First-principles data

| Compound | Space group | Case | Functional | Remark | Quadrupole coupling constant e²qQ/h of ⁴³Ca [MHz] | Integrated spin magnetization in the atom's Voronoi volume [electrons] |
|---|---|---|---|---|---|---|
| wurtzite AlN | P63mc | Ca on Al's site next to interstitial H, charge -1, spin 1/2, about Cs symmetry, nucleus: Ca with 4 N at 2.19 to 2.24 Å and 1 H at 2.27 Å, part of the defect, 2.27 Å from the atom with the most spin | DD-PBE0 on HSE06 geometries | this charge is never the stable one | -0.89 | 0.000 |
| gallium nitride (GaN) | - | (Al_Ga–Ca_Ga) defect complex, charge 0, spin 1/2, about C1 symmetry, nucleus: Ca with 4 N at 2.20 to 2.26 Å, part of the defect, 2.26 Å from the atom with the most spin | DD-PBE0 on HSE06 geometries | - | -3.32 | 0.040 |
| beta-gallium(III) oxide | C2/m, No. 12 | (Ca_Ga–Fe_Ga) defect complex, charge -1, spin 5/2, on the Ga site with 6 O at a mean 2.00 Å and the Ga site with 6 O at a mean 2.00 Å, about C1 symmetry, nucleus: Ca with 6 O at 2.16 to 2.31 Å, part of the defect, 3.08 Å from the atom with the most spin | r2SCAN on HSE06 geometries | - | -2.84 | 0.001 |
| monoclinic HfO2 | P21/c | Ca on Hf's site next to Zr on Hf's site, charge -1, spin 1/2, about C1 symmetry, nucleus: Ca with 7 O at 2.20 to 2.39 Å, part of the defect, 2.36 Å from the atom with the most spin | PBEsol on HSE06 geometries | this charge is never the stable one | -3.51 | 0.014 |
| m-zirconium dioxide | - | (Ca_Zr–Ta_Zr) defect complex, charge 0, spin 1/2, about C1 symmetry, nucleus: Ca with 7 O at 2.25 to 2.41 Å, part of the defect, 2.28 Å from the atom with the most spin | DD-PBE0 on HSE06 geometries | this charge is never the stable one | 1.54 | -0.002 |
| α-aluminum oxide | - | (Ca_Al–Si_Al) defect complex, charge +2, spin 1, about C1 symmetry, nucleus: Ca with 6 O at 2.07 to 2.35 Å, part of the defect, 4.13 Å from the atom with the most spin | PBEsol on HSE06 geometries | - | 3.84 | 0.031 |